Calculated properties

With r²SCAN, we obtain for TaOs3 in Pm-3m a phonon-limited resistivity at 300 K of 17.0 μΩ cm. With r²SCAN, we obtain for Cs2KRbAu4Se4 in Imm2 (-1% uniaxial strain along [100]) an energy relative to the unstrained cell of 0.421 meV/atom and a uniaxial stress, positive in tension of -0.396 GPa.